Calculations on Th2C2Sb in C2/c, #15 with r2SCAN yield a modulus of rigidity (G) of 43 GPa and a Young's modulus E of 113 GPa.
Calculations on the (001) surface of chalcopyrite ZnSnAs2 in I-42d with r2SCAN yield a surface energy σ of 0.74 J/m2.